Simulation summary

Calculations on a neutral hydrogen interstitial (H$_{i}$) in Al$_{5}$As$_{3}$Se$_{3}$ (Pm, monoclinic) (periodic cell with 33 atoms) with WC yield a theoretical widest band gap in the vicinity of the Fermi level of 1.659 eV and a theoretical energy gap between occupied and unoccupied states of 0.000 eV.
With DFT-LDA, we obtain for a neutral Al vacancy (next to 2 As and 2 Sb) in InAl3As2Sb2 (P-4m2) (32-atom cell) a theoretical widest band gap in the vicinity of the Fermi level of 0.430 eV and a theoretical energy gap between occupied and unoccupied states of 0.000 eV.
With GW (G0W0 from r2SCAN), we obtain for copper replacing aluminum (Cu$_{Al}$) in normal spinel MgAl$_{2}$O$_{4}$ (substitution level 1/16) (remark: doubtful) a theoretical widest band gap in the vicinity of the Fermi level of 4.163 eV.
With PBE0, we obtain for Lu substituting for Ta in Ta2VO6 (P42/mnm) (1 in 8) (remark: not the ground state; doubtful) a theoretical widest band gap in the vicinity of the Fermi level of 1.650 eV.
With HSE06 hybrid DFT, we obtain for AgNCO (P2$_{1}$/m, monoclinic) a theoretical widest band gap in the vicinity of the Fermi level of 4.445 eV and a theoretical energy gap between occupied and unoccupied states of 4.445 eV.
With HISS, we obtain for Lu substituting for Gd in M-type GdTaO4 (C2/c) (1 in 4) a theoretical widest band gap in the vicinity of the Fermi level of 6.399 eV, a theoretical energy gap between occupied and unoccupied states of 6.399 eV, a cell spin magnetic moment of 21 μB and a largest on-site spin moment of 6.933 μB.
Calculations on cadmium replacing mercury (Cd$_{Hg}$) in Mg$_{2}$HgZnS$_{4}$ (P3m1, trigonal) (substitution level 1/4) with r2SCAN meta-GGA yield a theoretical widest band gap in the vicinity of the Fermi level of 1.763 eV and a theoretical energy gap between occupied and unoccupied states of 1.763 eV.
As measured, HgS (P3221) has a band gap of 2.0 eV (red form). Calculations on cinnabar (HgS) (P3$_{2}$21, trigonal) with r2SCANh yield a theoretical widest band gap in the vicinity of the Fermi level of 2.241 eV and a theoretical energy gap between occupied and unoccupied states of 2.241 eV.
In the lab, undoped PtS (P42/mmc) shows a band gap of 0.64 eV (thermal gap). With HSE06 hybrid DFT, we obtain for Cd substituting for Pt in PtS (P42/mmc) (1 in 16) a theoretical widest band gap in the vicinity of the Fermi level of 1.387 eV and a theoretical energy gap between occupied and unoccupied states of 1.387 eV.
With r2SCAN+D3(BJ), we obtain for neutral antisite boron on the arsenic sublattice (B$_{As}$) in AlB$_{2}$P$_{2}$As (Cmc2$_{1}$, orthorhombic) (periodic cell with 72 atoms) a theoretical widest band gap in the vicinity of the Fermi level of 0.477 eV and a theoretical energy gap between occupied and unoccupied states of 0.000 eV.
Calculations on a neutral tellurium monovacancy (V$_{Te}$) (site 4 of 7) in Cd$_{2}$Zn$_{5}$Te$_{7}$ (R3m, rhombohedral) (periodic cell with 42 atoms) with HSE06 hybrid DFT yield a theoretical widest band gap in the vicinity of the Fermi level of 1.808 eV and a theoretical energy gap between occupied and unoccupied states of 1.808 eV.
With DFT-LDA, we obtain for MgCu$_{2}$SiS$_{2}$Se$_{2}$ (C2, monoclinic) a theoretical widest band gap in the vicinity of the Fermi level of 1.024 eV and a theoretical energy gap between occupied and unoccupied states of 1.024 eV.
With HISS, we obtain for bismuth replacing antimony (Bi$_{Sb}$) (next to 4 In) in In$_{5}$AlP$_{3}$Sb$_{3}$ (Cm, monoclinic) (substitution level 1/9) a theoretical widest band gap in the vicinity of the Fermi level of 0.806 eV and a theoretical energy gap between occupied and unoccupied states of 0.806 eV.
Calculations on SnSi$_{7}$ (I-42m, tetragonal) with WC yield a theoretical widest band gap in the vicinity of the Fermi level of 0.376 eV and a theoretical energy gap between occupied and unoccupied states of 0.376 eV.
Calculations on a neutral gallium monovacancy (V$_{Ga}$) (site 2 of 5) in Ga$_{5}$Al$_{3}$As$_{6}$Sb$_{2}$ (Pm, monoclinic) (periodic cell with 32 atoms) with optB88-vdW yield a theoretical widest band gap in the vicinity of the Fermi level of 0.381 eV and a theoretical energy gap between occupied and unoccupied states of 0.000 eV.
Calculations on neutral interstitial indium (In$_{i}$) in In$_{3}$Ga$_{4}$As$_{7}$ (R3, rhombohedral) (periodic cell with 28 atoms) with r2SCAN meta-GGA yield a theoretical widest band gap in the vicinity of the Fermi level of 0.703 eV and a theoretical energy gap between occupied and unoccupied states of 0.000 eV.
With DFT (PBEsol), we obtain for hafnium replacing calcium (Hf$_{Ca}$) in K2NiF4-type Ca$_{2}$SiO$_{4}$ (I4/mmm, tetragonal) (substitution level 1/10) a theoretical widest band gap in the vicinity of the Fermi level of 3.597 eV and a theoretical energy gap between occupied and unoccupied states of 0.541 eV.
With DFT (PBEsol), we obtain for Al6PAs3Sb2 (Pm) a theoretical widest band gap in the vicinity of the Fermi level of 0.715 eV and a theoretical energy gap between occupied and unoccupied states of 0.715 eV.
With DFT-LDA, we obtain for Y$_{2}$GeO$_{5}$ (C2/c, monoclinic) a theoretical widest band gap in the vicinity of the Fermi level of 4.083 eV and a theoretical energy gap between occupied and unoccupied states of 4.083 eV.
With r2SCAN+D3(BJ), we obtain for a neutral chlorine monovacancy (V$_{Cl}$) (site 2 of 2) in LaHCl$_{2}$ (R3m, rhombohedral) (periodic cell with 28 atoms) a theoretical widest band gap in the vicinity of the Fermi level of 3.339 eV and a theoretical energy gap between occupied and unoccupied states of 1.019 eV.
With evGW0@PBEsol, we obtain for pseudowollastonite-type SrSiO$_{3}$ a theoretical widest band gap in the vicinity of the Fermi level of 7.349 eV and a theoretical energy gap between occupied and unoccupied states of 7.349 eV.
With HSE06 hybrid DFT, we obtain for CdHg$_{2}$ZnTe$_{4}$ (R3m, rhombohedral) a theoretical widest band gap in the vicinity of the Fermi level of 0.573 eV and a theoretical energy gap between occupied and unoccupied states of 0.573 eV.
Calculations on a neutral fluorine monovacancy (V$_{F}$) (11-fold site) in Pb$_{4}$F$_{7}$I (Cmcm, orthorhombic) (periodic cell with 24 atoms) with sX-LDA yield a theoretical widest band gap in the vicinity of the Fermi level of 2.186 eV, a theoretical energy gap between occupied and unoccupied states of 0.564 eV, a cell spin magnetic moment of 1 μB and a largest on-site spin moment of 0.140 μB.
With r2SCAN meta-GGA, we obtain for Mg$_{2}$PdO$_{4}$ (Imma, orthorhombic) a theoretical widest band gap in the vicinity of the Fermi level of 1.067 eV and a theoretical energy gap between occupied and unoccupied states of 1.067 eV.
With HISS, we obtain for zinc replacing magnesium (Zn$_{Mg}$) in Mg$_{2}$C$_{3}$ (C2/m, monoclinic) (substitution level 1/24) a theoretical widest band gap in the vicinity of the Fermi level of 2.680 eV and a theoretical energy gap between occupied and unoccupied states of 2.680 eV.
Calculations on Pb$_{3}$SnS$_{3}$Se (R3m, rhombohedral) with HISS yield a theoretical widest band gap in the vicinity of the Fermi level of 0.704 eV and a theoretical energy gap between occupied and unoccupied states of 0.704 eV.
Calculations on SnPtO4 (P2/m) with HSE06 hybrid DFT yield a theoretical widest band gap in the vicinity of the Fermi level of 1.779 eV and a theoretical energy gap between occupied and unoccupied states of 1.779 eV.
Calculations on cadmium replacing indium (Cd$_{In}$) in Sc$_{3}$InGaN$_{5}$ (R3m, rhombohedral) (substitution level 1/4) with HSE06 hybrid DFT yield a theoretical widest band gap in the vicinity of the Fermi level of 1.608 eV and a theoretical energy gap between occupied and unoccupied states of 0.000 eV.
Calculations on arsenic replacing antimony (As$_{Sb}$) in InAlPSb (P222$_{1}$, orthorhombic) (substitution level 1/8) with HISS yield a theoretical widest band gap in the vicinity of the Fermi level of 1.258 eV and a theoretical energy gap between occupied and unoccupied states of 1.258 eV.
Calculations on a neutral O interstitial in SrZnSbF (P4/nmm) (32-atom cell) with HSE06 hybrid DFT yield a theoretical widest band gap in the vicinity of the Fermi level of 1.027 eV and a theoretical energy gap between occupied and unoccupied states of 1.027 eV.
Calculations on copper replacing magnesium (Cu$_{Mg}$) in Mg$_{3}$Al$_{2}$Se$_{6}$ (R3, rhombohedral) (substitution level 1/9) with r2SCAN meta-GGA yield a theoretical widest band gap in the vicinity of the Fermi level of 2.116 eV and a theoretical energy gap between occupied and unoccupied states of 0.421 eV.
Calculations on germanium replacing arsenic (Ge$_{As}$) (site 2 of 4) in BaIn$_{2}$As$_{2}$ (P2/m, monoclinic) (substitution level 1/16) with HSE06 hybrid DFT yield a theoretical widest band gap in the vicinity of the Fermi level of 0.355 eV and a theoretical energy gap between occupied and unoccupied states of 0.000 eV.